Formula	Space group	Theory	Energy of formation [eV per atom]
As1 Fr1 Se3	P21	GGA-PBEsol	-0.5
Cd3 Ga1	Cmcm	GGA-PBEsol	0.1